DFT results

α-Al2O3 [R-3c], C on O's site, charge +3, spin 1/2, about C1 symmetry, nucleus: O with 4 Al at 1.85 to 1.97 Å, 2.52 Å from the atom with the most spin
functional: DD-PBE0 on HSE06 geometries
¹⁷O Fermi contact term: -16.4 MHz
anisotropic part b of the ¹⁷O hyperfine interaction (A∥ = a$_{iso}$ + 2b): -7.38 MHz
electric quadrupole interaction constant eQV_zz/h of O-17: 2.82 MHz
net unpaired spin inside the atomic Voronoi polyhedron: 0.041 electrons

a free-standing (001) film of 6 cation layers cut from polar orthorhombic (Pca21) ZrO2, polar axis c, at +3% biaxial strain, with 1 × (OH⁻ added on the positive face and H⁺ added on the negative face) per 28 Å² cell
functional: one-shot HSE06 on r²SCAN+rVV10 orbitals and geometries
remark: not checked against measurements; sensitive to the arrangement of H; the k-mesh can miss a band edge
ionisation potential at the positive polar surface: 7.50 eV
ionisation potential at the negatively polarised face: 7.00 eV
EA of the positively polarized surface: 2.37 eV
EA (negative polar face): 1.88 eV
calculated E$_{gap}$ (counting any surface states): 5.12 eV

amorphous indium gallium zinc oxide with an atomic ratio of In:Ga:Zn = 3:2:1, O atom (bonded to 3 In; 2.86 Å from the defect) at an O vacancy holding one H (charge -1; as H on metal; the missing O was bonded to 3 In and 1 Ga; nearest metals Ga at 1.6 Å, In at 1.7 Å, In at 2.3 Å, In at 2.5 Å and Ga at 3.7 Å)
functional: LAK on r²SCAN geometries
remark: such values missed their lab check; a learned potential made the glass; it may ionize in a larger cell; metals trap two of the electrons, and in HSE06 such forms are almost never as stable as charge +1
nuclear quadrupole coupling constant C_Q of ¹⁷O: 5.36 MHz

gas-phase dissociation TaCl5(NMe3) → TaCl4(NMe3) + Cl
functional: ωB97M-V//ωB97X-D3(BJ)
remark: not checked against measurements
D_0: 3.37 eV

first transition state in the aqueous cleavage of the Si-Si bond of SiH(SiH3)(OH)-SiH3 (a cluster model of silicon) by HF2⁻, 3 further explicit waters, etchant at 1 mol/L, associative path; at this point: Si-F forms and 2 H transfers
functional: ωB97M-V/SMD//B3LYP-D4
Wiberg index of the scissile Si–Si bond to the leaving group: 0.89
intrinsic atomic orbital (IAO) charge on the Si center: 0.79 e
leaving Si atom charge (IAO): 0.26 e
Wiberg index for the partially formed Si-F bond: 0.19

SiMe2(NMe2)2 adsorbed on fluorinated wurtzite ZnO(10-10), with 11.9 F per nm², adsorbed as the whole molecule, 0.75 per square nanometre
functional: rev-vdW-DF2//r²SCAN+rVV10
remark: not checked against measurements; the surface is metastable, as it has a lower form; a bond of the surface opens
E$_{ad}$ (negative values indicate attraction to the surface): -1.51 eV

gas-phase dissociative electron attachment e⁻ + HfPh(OMe)3 → Hf(OMe)3⁻ + Ph
functional: r²SCAN-D4//ωB97X-D3(BJ)
remark: not checked against measurements
thermochemical threshold at 0 K: 3.34 eV

tungsten silicide (WSi$_{2}$) [I4/mmm], freestanding 0.45 nm (110) film, 2 atomic layers thick, [1$\bar{1}$0] transport direction, T = 300 K
functional: DFT-r2SCAN
remark: not checked against measurements
Sharvin conductance per unit width with E$_{F}$ shifted by -0.2 eV: 2.61 G₀/nm
Sharvin conductance per unit width with E$_{F}$ shifted by -0.1 eV: 2.92 G₀/nm
Sharvin conductance per unit width with E$_{F}$ shifted by +0.1 eV: 4.71 G₀/nm
Sharvin conductance per unit width with E$_{F}$ shifted by +0.2 eV: 4.52 G₀/nm

4H-CSi, vanadium atom occupying a Si lattice site, at the k site of Si, total magnetic moment 0 μ_B for q = +1 and 1 μ_B for q = 0
functional: DD-r²SCAN
remark: such values missed their lab check
relaxation energy in charge state +1, from the equilibrium geometry of charge state 0: 0.36 eV
HR factor, q = +1, starting at the q = 0 geometry: 4.1
1D effective phonon energy ħΩ, charge +1, +1/0 CCD: 80 meV
relaxation energy in charge state 0, from the equilibrium geometry of charge state +1: 0.36 eV
HR factor, q = 0, starting at the q = +1 geometry: 4.2
1D effective phonon energy ħΩ, charge 0, +1/0 CCD: 79 meV

gas-phase dissociative electron attachment e⁻ + Mo(NtBu)F → MoF⁻ + NtBu
functional: ωB97M-V//ωB97X-D3(BJ)
remark: not checked against measurements; a ground state's spin is unsure
thermochemical threshold at 0 K: 3.79 eV

gaseous CuCp(NCMe)⁻, doublet, rearranged, anion of: (acetonitrile)(cyclopentadienyl)copper
functional: ωB97X-D3(BJ)
closest Cu-C distance: 2.122 angstrom
Cu–N interatomic distance: 1.844 angstrom

clean (110) surface of molybdenum, reaction MoO2Br2 → MoO2Br* + Br* at a full inhibitor layer of (dimethylamino)trimethylsilane (bound by SiMe3(NMe2) → SiC5H14N* + ½ H2; 2.0 per nm²), less one molecule per cell,, 1.54 nm² of surface per supercell
functional: rev-vdW-DF2//r²SCAN+rVV10
remark: not checked against measurements; other bonds change too
reaction energy with the products still adsorbed, referenced to the separated reactants: -5.35 eV

gaseous HfH(NMe2)3, name: tris(dimethylamido)hydridohafnium
functional: B2GP-PLYP-D3(BJ)//ωB97X-D3(BJ)
remark: not checked against measurements; more diffuse functions might bind the anion more; the ion is at best metastable
adiabatic electron affinity EA_ad: -0.70 eV
anion VDE: 0.10 eV

(100)-oriented Si$_{0.5}$Ge$_{0.5}$ in the 2×1 dimer reconstruction with one chemisorbed H at every dimer atom, surface Si atom (bonded to 3 Ge, and to Hf of the adsorbate; level with the adsorbate-free surface's top heavy atom) beside the adsorbed product of the step Si-H* + HfCl4 → Si-HfCl3* + HCl, coverage 0.82 × 10¹⁴ cm⁻²
functional: r²SCAN on r²SCAN+rVV10 geometries
remark: one random arrangement of the alloy; the product may have lower forms
initial-state Bader charge of Si (no core hole): -0.08 e
q$_{Bader}$(Si) with the core hole (hole charge included): -0.81 e

polar orthorhombic (Pca21) ZrO$_{2}$ with Ge on 6.25% of the cation sites, on a (111) polar-phase template at -1% epitaxial strain, in its own energetically favored orientation, one Zr$_{30}$Ge$_{2}$O$_{64}$ quasirandom configuration
functional: DFT-PBEsol
remark: not checked against measurements
energy relative to the polar orthorhombic Pca2_1 film: -0.1 meV per formula unit

CuAl2 [I4/mcm], W migration by the vacancy mechanism, on Al's site, paired with a vacancy of Al
functional: optB86b-vdW on r²SCAN geometries
remark: not checked against measurements; activation energies built on it missed their lab check
activation energy for migration within the (110) plane: 1.13 eV
E$_{m}$ (3D), upper bound: 2.70 eV
highest transition-state energy among the impurity hops, referenced to the ground-state impurity–vacancy complex: 1.13 eV

H⁻ production by DEA to gas-phase CHF$_{3}$ with CF$_{3}$ as the neutral fragment
functional: r²SCAN-D4//ωB97X-D3(BJ)
remark: not checked against measurements
thermochemical threshold at 0 K: 3.58 eV

gas-phase DEA channel Cr(PF$_{3}$) + e⁻ → Cr⁻ + PF$_{3}$
functional: PBE0-D3(BJ)//ωB97X-D3(BJ)
remark: not checked against measurements
thermochemical threshold at 0 K: -0.21 eV

amorphous indium gallium zinc oxide with an atomic ratio of In:Ga:Zn = 1:3:2, O atom (bonded to 2 Ga and 2 Zn; 3.49 Å from the defect) at an O vacancy (charge +2; the missing O was bonded to 2 In and 1 Zn; nearest metals In at 2.2 Å, In at 2.5 Å, Zn at 2.7 Å, Ga at 3.4 Å and Ga at 3.5 Å)
functional: DFT-r2SCAN
remark: such values missed their lab check; a learned potential made the glass; includes a lasting rearrangement of the glass
nuclear quadrupole coupling constant C_Q of ¹⁷O: -2.32 MHz
η$_{Q}$: 0.37

pristine (111) facet of Pt, ordered monolayer of the thiol C8H18S (R-SH → RS* + ½ H2, R = octyl), packing density 5 molecules/nm², 1 per supercell
functional: optB88-vdW on rev-vdW-DF2 geometries
remark: not checked against measurements
ΔE$_{rxn}$ per molecule (vs uncoated surface + gas, negative if favourable): -2.19 eV

bixbyite In$_{2}$O$_{3}$, vacancy-Mg pair (Vac$_\text{O}$–Mg$_\text{In}$), ground-state structure at each charge state q
functional: DD-r²SCAN
remark: not checked against measurements
defect relaxation volume in charge state +1 at E$_{F}$ = E$_{VBM}$: -1.9 Å^3
V$_{rel}$ (q = +1, E$_{F}$ = CBM): 3.8 Å^3
min. slope of formation energy vs. (001) biaxial tensile strain across orientational variants of the defect, q = +1, E$_{F}$ = VBM: 19 meV/%
max. slope of formation energy vs. (001) biaxial tensile strain across orientational variants of the defect, q = +1, E$_{F}$ = VBM: 26 meV/%
dE_f/dε for uniaxial stress ∥ [110] (ε > 0 in tension, q = +1, E$_{F}$ = E$_{VBM}$, min. over orientations): -20 meV/%
max. dE_f/dε over orientations (uniaxial stress ∥ [110], tensile ε > 0, q = +1, E$_{F}$ = E$_{VBM}$): 34 meV/%

single W dopant replacing a host atom 4.6 Å under the Nb(110) surface
functional: BEEF-vdW on rescaled rev-vdW-DF2 geometries
remark: the same calculation in rev-vdW-DF2 missed its lab check on pure metals
W_Nb defect formation energy with chemical potentials from solid W and solid Nb: -0.09 eV

gas-phase dissociative ionization e⁻ + InMe2(StBu) → InMe(StBu) + CH3⁺ + 2 e⁻
functional: ωB97M-V//ωB97X-D3(BJ)
remark: not checked against measurements
thermochemical threshold at 0 K: 12.44 eV

a free-standing (101) film of 4 cation layers cut from polar orthorhombic (Pmn21) HfO2, indexed on a 3.4 × 5.1 × 3.8 Å cell, bare, faces named by its polarization as cut
functional: r²SCAN+rVV10
remark: not checked against measurements; the film left that phase as it relaxed, and what it became depends on the search
avg. bond length (cation layer no. 1 from the +P surface): 2.048 angstrom
avg. bond length (cation layer no. 2 from the +P surface): 2.104 angstrom
avg. bond length (cation layer no. 3 from the +P surface): 2.104 angstrom
avg. bond length (cation layer no. 4 from the +P surface): 2.048 angstrom

2H-Se$_{2}$W, tungsten divacancy (Vac$_\text{W}$–Vac$_\text{W}$), 2H polytype, at the measured lattice, charge 0, atom: W with 6 Se at 2.47 to 2.55 Å, 3.2 Å from the defect
functional: DFT-r2SCAN
ground-state partial charge on tungsten from Bader analysis: 1.15 e
defect-induced change in the Bader charge on tungsten: 0.07 e

Sn [I41/amd], slip by [10-1] on (101)
functional: LDA on r²SCAN geometries
remark: not checked against measurements
unstable SFE with out-of-plane relaxation only: 374 mJ/m²

α-quartz SiO2(0001) with 9.7 geminal silanols per nm², Sn atom (in C8H26N4Sn; bonded to 4 N, and to O of the surface) of reacted Sn(NMe2)4 (turned into C8H26N4Sn (with H2 from the slab, on O)), coverage 0.70 per nm²
functional: HSE06 ΔSCF on r²SCAN+rVV10 geometries
remark: not checked against measurements; other products may be lower
core-level Sn 3d5/2 binding-energy shift (relative to Sn bonded to 4 N in gaseous Sn(NMe2)4): 1.58 eV

O-doped wurtzite Ga$_{0.75}$Sc$_{0.25}$N with O on 6.25% of anion sites and charge-compensating vacancies on 2.08% of cation sites, zero external stress, random alloy modelled by one Ga$_{35}$Sc$_{12}$N$_{45}$O$_{3}$ SQS
functional: DFT-r2SCAN
remark: not checked against measurements
cell parameter a: 3.274 angstrom
cell length c: 5.205 angstrom

a rearranged form of bare β-Ga2O3(010), after replacing 10.2 O per nm² by 2 F each, 1.37 nm² cell
functional: r²SCAN+rVV10
remark: a rebuilt layer, which a real surface needn't reach
mean Bader charge per added fluorine atom bonded to 2 Ga: -0.74 e
d_F-Ga (avg.), added F bound to 2 Ga: 1.915 angstrom

wurtzite AlN alloyed with Y at 16.7% of the cation sites, (0001) film, -2% biaxial strain, one Al$_{40}$Y$_{8}$N$_{48}$ SQS
functional: DFT-PBEsol
remark: not checked against measurements
cell parameter a: 3.166 angstrom
cell length c: 5.159 angstrom

amorphous indium gallium zinc oxide with an atomic ratio of In:Ga:Zn = 1:1:2, O atom (bonded to 2 In, 1 Ga and 1 Zn; 3.72 Å from the defect) at interstitial H (charge +1; as a hydroxyl; nearest metals Zn at 2.3 Å, In at 2.5 Å, Zn at 2.6 Å, In at 2.7 Å and Zn at 3.2 Å)
functional: DFT-r2SCAN
remark: such values missed their lab check; a learned potential made the glass
nuclear quadrupole coupling constant C_Q of ¹⁷O: 2.83 MHz
η$_{Q}$: 0.51

[Pt(OH)$_{4}$]²⁻ in aqueous solution, singlet square-planar complex
functional: ωB97M-V/SMD//B3LYP-D4 with 12 explicit outer waters
avg. total IAO charge on outer H₂O: -0.77 e